Simulation summary

r2SCAN + SOC predicts that Ca2Ga2Se2S3 [P-3m1, No. 164] has an intrinsic electron or hole concentration at 900 K of 1.5e+16 per cm³.

DFT (r2SCAN) predicts that Hf3ZrO8 [I-42m, No. 121] has a Fröhlich-model mass m* of valence-band holes of 1.7 mₑ and a Frohlich mass (electron) of 1.0 mₑ.